Simulation summary

gas-phase dissociation MoCp(allyl)(CO) → MoCp(CO) + allyl
functional: ωB97M-V//ωB97X-D3(BJ)
remark: not checked against measurements; a ground state's spin is unsure
dissociation energy at 0 K: 3.42 eV

gas-phase dissociation GeMe3(iPr) → GeMe2(iPr) + CH3
functional: r²SCAN-D4//ωB97X-D3(BJ)
remark: not checked against measurements
dissociation energy at 0 K: 3.16 eV

cleavage of the HfBr–Cl bond in gas-phase HfClBr
functional: ωB97M-V//ωB97X-D3(BJ)
remark: not checked against measurements; spin-contaminated
dissociation energy at 0 K: 5.30 eV

the gas-phase dissociation MoH(CO)4 → MoH(CO)3 + CO
functional: B2GP-PLYP-D3(BJ)//ωB97X-D3(BJ)
remark: not checked against measurements
dissociation energy at 0 K: 1.63 eV

gas-phase dissociation SiMe3(OPh) → SiMe3 + OPh
functional: PBE0-D3(BJ)//ωB97X-D3(BJ)
remark: not checked against measurements
dissociation energy at 0 K: 4.10 eV

loss of PH₃ from Mo(CO)(PH₃) to give Mo(CO) in the gas phase
functional: CCSD(T)//ωB97X-D3(BJ)
remark: not checked against measurements; some of this molecule's thresholds have a large triples correction; a ground state's spin is unsure; the neutral has a lower form
dissociation energy at 0 K: 1.17 eV

the gas-phase dissociation ZnH(OMe) → Zn(OMe) + H
functional: ωB97M-V//ωB97X-D3(BJ)
remark: not checked against measurements
dissociation energy at 0 K: 3.48 eV

loss of NCO from SiF₃(NCO) to give SiF₃ in the gas phase
functional: CCSD(T)//ωB97X-D3(BJ)
remark: not checked against measurements
dissociation energy at 0 K: 5.53 eV

cleavage of the RuF₂(OH)–F bond in gas-phase RuF₃(OH)
functional: PBE0-D3(BJ)//ωB97X-D3(BJ)
remark: not checked against measurements; a ground state's spin is unsure
dissociation energy at 0 K: 3.47 eV

the gas-phase dissociation Si(SiH3)F → SiF + SiH3
functional: CCSD(T)//ωB97X-D3(BJ)
remark: not checked against measurements
dissociation energy at 0 K: 2.39 eV

cleavage of the RuCl(NH₂)–Cl bond in gas-phase RuCl₂(NH₂)
functional: PBE0-D3(BJ)//ωB97X-D3(BJ)
remark: not checked against measurements
dissociation energy at 0 K: 3.12 eV

the gas-phase dissociation GeMe3(OSiH3) → GeMe2(OSiH3) + CH3
functional: PBE0-D3(BJ)//ωB97X-D3(BJ)
remark: not checked against measurements
dissociation energy at 0 K: 3.35 eV

the gas-phase dissociation Mo(NCMe) → Mo + MeCN, NCMe: acetonitrile
functional: B2GP-PLYP-D3(BJ)//ωB97X-D3(BJ)
remark: not checked against measurements
dissociation energy at 0 K: 0.73 eV

gas-phase dissociation BMe2(OEt) → BMe(OEt) + CH3
functional: ωB97M-V//ωB97X-D3(BJ)
remark: not checked against measurements
dissociation energy at 0 K: 4.44 eV

cleavage of the SeO(OH)–O bond in gas-phase SeO₂(OH)
functional: PBE0-D3(BJ)//ωB97X-D3(BJ)
remark: not checked against measurements
dissociation energy at 0 K: 2.53 eV

the gas-phase dissociation XeF3 → XeF2 + F
functional: r²SCAN-D4//ωB97X-D3(BJ)
remark: not checked against measurements
dissociation energy at 0 K: 0.50 eV